r2SCAN+rVV10 gives AlCl₃ adsorbed on silicon (100)-(2×1) terminated with one Cl per dimer atom (intact molecule, surface coverage 0.85 nm^-2) a shortest Al-Cl bond length between adsorbate and surface of 2.56 Å and a largest change in Al-Cl bond length on adsorption of 0.024 Å.